Simulation summary

Calculations on TiPdAu [Cmmm] (1 + 1 superlattice) with SevenNet-0 (machine-learned potential) yield a ΔHf of -0.55 eV per atom. Calculations on HfZrTiAlN [Amm2] (1 + 1 superlattice) with vdW-DF3-opt2 (remark: doubtful: it includes the strain energy of another functional's geometry) yield a ΔHf of -1.06 eV per atom. With r2SCAN meta-GGA, we obtain for Cu3Si [Pmmn] a ΔHf of -0.06 eV per atom. Experimentally, Cu3Si (phase not stated) has a formation enthalpy of -13.6 kJ/mol. Calculations on Lu2MnNi2 [Immm] with N12 yield a ΔHf of -0.27 eV per atom. Calculations on a two-dimensional (2D) nanosheet of MgSnSi2O6 with r2SCAN+D3(BJ) yield a ΔHf of -2.54 eV per atom. Calculations on Cu4Ge2Se3S3 [Pmm2] (2 + 2 superlattice) with DFT (PBEsol) yield a ΔHf of -0.29 eV per atom. Calculations on Ag2SnAsS4 [P1] with MS1 (remark: doubtful: it includes the strain energy of another functional's geometry) yield a ΔHf of -0.09 eV per atom. With r2SCAN meta-GGA, we obtain for HgGeBiSb [P-4] (2 + 2 superlattice) a ΔHf of 0.14 eV per atom. Calculations on NbWIr6 [P-3m1] (2 + 2 superlattice) with MACE-MPA-0 (machine-learned potential) yield a ΔHf of -0.44 eV per atom. Calculations on Cu3In [Pmmn] with r2SCAN+SOC (remark: doubtful: it includes the strain energy of another functional's geometry) yield a ΔHf of -0.01 eV per atom. Calculations on HfScNb2 [Cmm2] with vdW-DF2 yield a ΔHf of 0.10 eV per atom. Calculations on Y8ON [P-1] (2 + 2 superlattice) with r2SCAN meta-GGA yield a ΔHf of -0.90 eV per atom. Calculations on Y5C [R-3m] with r2SCAN+D3(BJ)-ATM (remark: doubtful: it includes the strain energy of another functional's geometry) yield a ΔHf of -0.20 eV per atom. With DFT (PBEsol), we obtain for Ta2NiIrP2 [Pmn21] (2 + 2 superlattice) a ΔHf of -0.76 eV per atom. With SevenNet-0 (machine-learned potential), we obtain for Hf2Zr2CuZnGa2 [R-3m] (2 + 2 superlattice) a ΔHf of -0.37 eV per atom. With MS2, we obtain for RbKBa2P2 [P-4m2] (1 + 1 superlattice) (remark: doubtful: it includes the strain energy of another functional's geometry) a ΔHf of -0.73 eV per atom. Calculations on TiTaCo [Fmmm] with r2SCAN meta-GGA yield a ΔHf of -0.18 eV per atom. With MACE-MPA-0 (machine-learned potential), we obtain for Zr3Ti3CN2 [P31m] (1 + 1 superlattice) a ΔHf of -1.03 eV per atom. Calculations on D022 VPd3 [I4/mmm] with PET-OMat-S (machine-learned potential) yield a ΔHf of -0.26 eV per atom. With TM, we obtain for CeAuSi [P63mc] (remark: doubtful: it includes the strain energy of another functional's geometry) a ΔHf of -0.74 eV per atom. Calculations on BaSb2 [P21/m] with DFT-LDA (remark: doubtful: it includes the strain energy of another functional's geometry) yield a ΔHf of -0.80 eV per atom. Calculations on Sc2Ir4SnGe [P4/mmm] (1 + 1 superlattice) with DFT (PBEsol) yield a ΔHf of -0.69 eV per atom. With HSE06 hybrid DFT, we obtain for Mg4Ru2CuAg [P4/mmm] (2 + 2 superlattice) a ΔHf of -0.07 eV per atom. Calculations on Ir4GaSn2Pb [P-6m2] (2 + 2 superlattice) with r2SCAN meta-GGA yield a ΔHf of -0.12 eV per atom. With HSE06 hybrid DFT, we obtain for Ti6CN2 [P-31m] (remark: doubtful) a ΔHf of -1.19 eV per atom. With HSE06 hybrid DFT, we obtain for MgCdScN [P2/m] (3 + 3 superlattice) a ΔHf of 0.06 eV per atom. Calculations on MnCoGe [P63/mmc] with HSE06 hybrid DFT (remark: doubtful: it includes the strain energy of another functional's geometry) yield a ΔHf of -0.06 eV per atom. Calculations on Ru3Co2Ni [P3m1] with MS0 (remark: doubtful: it includes the strain energy of another functional's geometry) yield a ΔHf of 0.08 eV per atom. Calculations on Hf2Ti2Te3Se3 [Pm] (1 + 1 superlattice) with DFT (PBEsol) yield a ΔHf of -1.00 eV per atom. Calculations on Ti3Nb3Si2 [Pmm2] (1 + 1 superlattice) with r2SCAN meta-GGA yield a ΔHf of -0.36 eV per atom. Calculations on SrYLuH8 [Pmmm] (1 + 1 superlattice) with DFT-LDA (remark: doubtful: it includes the strain energy of another functional's geometry) yield a ΔHf of -0.48 eV per atom. Calculations on Ag4InGa [C2/m] (2 + 2 superlattice) with r2SCAN+SOC (remark: doubtful: it includes the strain energy of another functional's geometry) yield a ΔHf of -0.01 eV per atom.